DFT results

At the r²SCAN+rVV10 level, EtOH adsorbed on Si(110), with one H on each top Si atom (coverage 0.80 per nm², intact) shows a shortest nonbonded distance from adsorbate O to surface Si of 3.31 Å.

At the r²SCAN+rVV10 level, MeCHO adsorbed on amorphous SiO2 with 4.1 F per nm² (coverage 0.69 per nm², intact) (remark: one small patch, and a learned potential made the glass; the surface is metastable, as it has a lower form; at best metastable, as a reacted form is lower in r2SCAN+rVV10) shows a shortest nonbonded distance from adsorbate O to surface Si of 3.05 Å, a largest change in C-C bond length on adsorption of -0.009 Å, a largest change in C-O bond length on adsorption of 0.009 Å and a largest change in C-H bond length on adsorption of 0.002 Å.